Calculated properties

compound  space group  functional  result
Zn4HgSSe4  I-4m2  hybrid DFT (HSE06)  density ρ 5.693 g/cm3; mean nearest-neighbour distance 2.461 Å; lattice parameter a 4.046 Å; lattice parameter c 28.87 Å; average Hg-site bond length (4 nearest neighbors) 2.644 Å
CoRuSc2  P4/mmm  DFT (r2SCAN)  density ρ 6.640 g/cm3; mean nearest-neighbour distance 2.723 Å; lattice parameter a 3.154 Å; lattice parameter c 6.282 Å; average Co-site bond length (8 nearest neighbors) 2.718 Å
TaNbCN  P-6m2  DFT (r2SCAN)  density ρ 11.16 g/cm3; mean nearest-neighbour distance 2.225 Å; lattice parameter a 2.998 Å; lattice parameter c 11.46 Å; average Nb-site bond length (6 nearest neighbors) 2.253 Å
ZnSbSe2S  P-1  r2SCAN+D3(BJ)  density ρ 5.167 g/cm3; mean nearest-neighbour distance 2.451 Å; lattice parameter a 6.448 Å; lattice constant b 6.505 Å; lattice parameter c 7.596 Å; average Sb-site bond length (4 nearest neighbors) 2.522 Å